First-principles data

Calculations on the neutral Va_Rh defect in Al4Cu2NiRh in Amm2 (32-atom cell, from the pure elements) with r2SCAN yield a ΔEf of 2.1 eV. With r2SCAN, we obtain for a neutral C interstitial in Sr2CuNi3Sb4 in P-4m2 (30-atom cell) an electronic density of states near the Fermi level (within about 0.4 eV) of 0.434 states/eV per atom.